HSE06-D3(BJ)//r2SCAN+rVV10 predicts that the ligand transfer F* + ZrCl4 → Cl* + ZrFCl3, which hands Cl to a top Zn atom (originally bonded to 4 F and 1 O) on F-terminated wurtzite ZnO(10-10) with 11.9 F/nm² (surface unit cell of 1.34 nm²) (remark: r2SCAN+rVV10 missed its lab check on barriers; a higher saddle may lie on the way; the surface is metastable, as it has a lower form) has a TS energy relative to separated reactants of -1.87 eV and a reverse barrier from the adsorbed products of 0.49 eV.
rev-vdW-DF2 on r2SCAN+rVV10 geometries gives the reaction Ge-O + CH3OH → Ge-OCH3 + H-O of one molecule with one Ge-O bond in amorphous phase of GeO$_2$ (minimum from a search over such bonds) (remark: barely checked against measurements; a learned potential made the glass; probably about 0.2 eV too low, to judge by coupled cluster on molecules; the attacked bond doesn't fully break) an E$_{TS}$ (vs. free gas + empty glass) of -0.26 eV.
RPBE//r2SCAN+rVV10 predicts that the etch step (*Si)SiF3 + Br(g) → *Si• + SiBrF3(g) (Br• breaking the last Si-Si back bond; once the site has reacted with 2 F2) on Si(110) capped by a monolayer of F, one on each topmost Si (surface unit cell of 1.25 nm²) (remark: r2SCAN+rVV10 missed its lab check on barriers; a lower path may exist; semilocal DFT tends to lower or remove radicals' barriers; without the halogen atom's spin-orbit coupling) has a TS energy relative to separated reactants of 0.58 eV.
r2SCAN+rVV10 gives the reaction Si-CH3 + CH3OH → Si-OCH3 + CH4 of one molecule with one Si-CH3 bond in organosilica glass (SiCOH) with Si:CH3 = 3:1 (model composition Si$_{30}$C$_{10}$O$_{55}$H$_{30}$) (mean value for 3 representative bonds) (remark: barely checked against measurements; the glass is a bond-switching model; probably about 0.2 eV too low, to judge by coupled cluster on molecules) an E$_{TS}$ (vs. free gas + empty glass) of 1.54 eV and a reaction barrier measured from the molecule's most stable state beside the bond of 1.92 eV.
rev-vdW-DF2 on r2SCAN+rVV10 geometries predicts that the reaction W-O + H2S → W-SH + H-O of one molecule with one W-O bond in amorphous WO3 (at one 1.94 Å bond picked for a low transition state, with the attacked W bonded to 5 O, and the leaving O to 2 W at an angle of 105° to the bond) (remark: barely checked against measurements; a learned potential made the glass; other bonds change too; its cells are open ones, with large voids; probably about 0.2 eV too low, to judge by coupled cluster on molecules; the search is unsure in glasses with a metal; the attacked bond doesn't fully break; counted from a lower form of the glass) has an E$_{TS}$ (vs. free gas + empty glass) of -0.19 eV.
PBE0-D3(BJ) on r2SCAN+rVV10 geometries gives the reaction Si-O + NH3 → Si-NH2 + H-O of one molecule with one Si-O bond in amorphous phase of Zn$_2$SiO$_4$ (for cleavage of one typical Si–O bond of length 1.61 Å, Si center bound to 4 O, departing O bound to 1 Si and 2 Zn, angles at O of 108° and 143° to the bond) (remark: barely checked against measurements; a learned potential made the glass; other bonds change too; probably about 0.2 eV too low, to judge by coupled cluster on molecules; the search is unsure in glasses with a metal; the attacked bond doesn't fully break) an E$_{TS}$ (vs. free gas + empty glass) of 1.91 eV.
PBE0-D3(BJ) on r2SCAN+rVV10 geometries predicts that the reaction S-S + H2O → S-OH + H-S of one molecule with one S-S bond in amorphous phase of GeS$_2$ (d(S–S) = 2.02 Å for a single typical bond, attacked S: 1 S, 1 Ge, leaving S: 1 S, 1 Ge, 105° to the bond) (remark: barely checked against measurements; a learned potential made the glass; probably about 0.2 eV too low, to judge by coupled cluster on molecules; the highest of 2 saddles) has an E$_{TS}$ (vs. free gas + empty glass) of 2.67 eV and a reaction barrier measured from the molecule's most stable state beside the bond of 2.99 eV.
r2SCAN+rVV10 predicts that the reaction Si-C + H2S → Si-SH + H-C of one molecule with one Si-C bond in organosilicate glass (SiCOH) with 25% of its bridges as Si-CH$_2$-Si (Si$_{32}$C$_{16}$O$_{48}$H$_{32}$ model) (mean value for 3 representative bonds) (remark: barely checked against measurements; the glass is a bond-switching model; probably about 0.2 eV too low, to judge by coupled cluster on molecules) has an E$_{TS}$ (vs. free gas + empty glass) of 2.43 eV and a reaction barrier measured from the molecule's most stable state beside the bond of 2.95 eV.
rev-vdW-DF2 on r2SCAN+rVV10 geometries gives the reaction Si-O + CH3OH → Si-OCH3 + H-O of one molecule with one Si-O bond in amorphous SiOCN with 11% H (modelled as Si40O40N18C10H14) (at one 1.64 Å bond picked as typical, with the attacked Si bonded to 2 O and 2 C, and the leaving O to 2 Si at an angle of 120° to the bond) (remark: barely checked against measurements; the glass is a bond-switching model; other bonds change too; probably about 0.2 eV too low, to judge by coupled cluster on molecules; the attacked bond doesn't fully break) an E$_{TS}$ (vs. free gas + empty glass) of 2.05 eV and a reaction barrier measured from the molecule's most stable state beside the bond of 2.76 eV.
PBE0-D3(BJ) on r2SCAN+rVV10 geometries predicts that the reaction Zn-O + NH3 → Zn-NH2 + H-O of one molecule with one Zn-O bond in amorphous phase of InGaZnO$_4$ (one representative bond (d = 1.97 Å), attacked Zn with 5 O neighbours, leaving O with 1 Ga, 1 Zn and 1 In neighbours at 99° and 126° to the bond) (remark: barely checked against measurements; a learned potential made the glass; other bonds change too; probably about 0.2 eV too low, to judge by coupled cluster on molecules; the search is unsure in glasses with a metal; the attacked bond doesn't fully break) has an E$_{TS}$ (vs. free gas + empty glass) of 1.91 eV.
PBE0-D3(BJ) on r2SCAN+rVV10 geometries predicts that the reaction Si-O + CH3OH → Si-OCH3 + H-O of one molecule with one Si-O bond in hydrogen-free a-SiOC containing 9 at.% carbon (Si$_{42}$C$_{10}$O$_{64}$ cell) (minimum from a search over such bonds) (remark: barely checked against measurements; the glass is a bond-switching model; probably about 0.2 eV too low, to judge by coupled cluster on molecules) has an E$_{TS}$ (vs. free gas + empty glass) of -0.47 eV.
r2SCAN+rVV10 predicts that the reaction P=O + HCl → P(Cl)-OH of one molecule with one P=O bond in BPSG with an atomic ratio B:P:Si = 3:2:14 (modeled as Si$_{28}$B$_6$P$_4$O$_{75}$) (reaction at one representative 1.45 Å bond, the attacked phosphorus lying 1.45, 1.57, 1.57 and 1.58 Å from its four bonded O atoms, the double-bonded oxygen joined to 1 P) (remark: barely checked against measurements; the glass is a bond-switching model; probably about 0.2 eV too low, to judge by coupled cluster on molecules) has an E$_{TS}$ (vs. free gas + empty glass) of 0.90 eV and a reaction barrier measured from the molecule's most stable state beside the bond of 1.49 eV.
HSE06-D3(BJ)//r2SCAN+rVV10 predicts that the reaction (O)2Ti(NMe2)2* + H2O → (O)2Ti(NMe2)(OH)* + HNMe2 (co-reactant's ligand exchange; following O-H* + Ti(NMe2)4 → O-Ti(NMe2)3* + HNMe2 and then O-H* + O-Ti(NMe2)3* → (O)2Ti(NMe2)2* + HNMe2; the grafted Ti is bonded to two O of the surface) on hydroxylated anatase TiO2(001), with 4.7 terminal OH per nm² (1.28 nm² cell) (remark: r2SCAN+rVV10 missed its lab check on barriers; the starting fragment isn't quite the equation's) has a transition state energy with respect to the isolated reactants of -0.03 eV, a reverse barrier from the adsorbed products of 1.09 eV and an overall barrier height, largest energy difference between any state and a later, higher one, counting desorption of 0.93 eV.
PBE0-D3(BJ) on r2SCAN+rVV10 geometries gives the reaction Si-H + H2 → Si-H + H2 of one molecule with one Si-H bond in Si-rich hydrogenated amorphous silicon nitride (a-SiN:H, 13 at.% H, Si$_{52}$N$_{56}$H$_{16}$ supercell) (minimum from a search over such bonds) (remark: barely checked against measurements; the glass is a bond-switching model; probably about 0.2 eV too low, to judge by coupled cluster on molecules) an E$_{TS}$ (vs. free gas + empty glass) of 1.77 eV.
RPBE//r2SCAN+rVV10 gives the etch step (*N)2SiF2 + Cl(g) → (*N)SiClF2 + *N• (Cl• breaking the Si-N back bond, from the Si side; once the site has reacted with 1 HF; the site also has a dative bond to *NH2) on β-Si$_3$N$_4$(0001) with F and NH coverages of 6.0 and 6.0 nm⁻², respectively (surface unit cell of 1.50 nm²) (remark: r2SCAN+rVV10 missed its lab check on barriers; any barrier to the etchant's arrival is left out; semilocal DFT tends to lower or remove radicals' barriers; the saddle covers only a later part of the step; the saddle may be that of another motion; without the halogen atom's spin-orbit coupling) a TS energy relative to separated reactants of -0.06 eV.
rev-vdW-DF2 on r2SCAN+rVV10 geometries predicts that the reaction Si-H + H2 → Si-H + H2 of one molecule with one Si-H bond in amorphous hydrogenated silicon carbonitride (a-SiCN:H) containing 21 at.% hydrogen (Si$_{46}$N$_{32}$C$_{26}$H$_{28}$ model) (mean value for 3 representative bonds) (remark: barely checked against measurements; the glass is a bond-switching model; this glass's gap and easiest reactions may be those of defects; probably about 0.2 eV too low, to judge by coupled cluster on molecules) has an E$_{TS}$ (vs. free gas + empty glass) of 2.49 eV and a reaction barrier measured from the molecule's most stable state beside the bond of 2.44 eV.